{"compound": "initially clean Mo(110) with 10.7 S atoms added per nm²", "system": "recoil ejection of S from the surface, single trajectory, topmost S bonded to 3 Mo atoms of the slab and given 5.605 eV of kinetic energy along the outward normal, 0.84 nm² supercell, T = 0 K", "method": "r2SCAN molecular dynamics", "attractive force drawing S back to the surface after 9.38 fs [eV/Å]": 3.71, "attractive force drawing S back to the surface after 21.23 fs [eV/Å]": 3.28, "attractive force drawing S back to the surface after 37.96 fs [eV/Å]": 1.54, "attractive force drawing S back to the surface after 57.39 fs [eV/Å]": 0.77, "attractive force drawing S back to the surface after 87.11 fs [eV/Å]": 0.29}